Calculated properties

| Compound | System | Functional | Remark | E_des of the gaseous product [eV] |
|---|---|---|---|---|
| α-quartz SiO2(0001) with 9.7 F per nm² | etch step (*O)2SiF2 + HF(g) + NH3(g) → (*O)SiF3 + *OH + NH3(g) (HF breaking the Si-O back bond, with NH3 as the proton's relay), 1.44 nm² cell | HSE06-D3(BJ)//r2SCAN+rVV10 with a CCSD(T) cluster correction | not checked against measurements; a better way to the gas may need less | 0.60 |